* substitutional Mo atom in the top layer of Pd(111): RPBE on rescaled rev-vdW-DF2 geometries (remark: the same calculation in rev-vdW-DF2 missed its lab check on pure metals) substitution energy (Mo taken from solid Mo, Pd returned to solid Pd) -0.29 eV, segregation energy (from the like site 4.5 Å deep, negative if this site is favored) 0.83 eV
* α-cristobalite SiO2(101) surface with 4.9 single silanol groups per nm², Si atom (in SiH2; bonded to 2 H, and to O of the surface) of the adsorbed product of the step O-SiH2(NEt2)* + H → O-SiH2* + HNEt2 (earlier: SiH2(NEt2)2 binds at O-H and loses NEt2 as HNEt2), surface concentration Γ = 0.61 nm⁻²: PBEsol ΔSCF on r2SCAN+rVV10 geometries (remark: its lab check passed, but had no case like this; the product may have lower forms) core-level Si 2p3/2 binding energy (from the vacuum level of the adsorbate-free surface, calibrated to one measured line) 107.52 eV, core-level Si 2p3/2 binding-energy shift (relative to the substrate's own line) -0.89 eV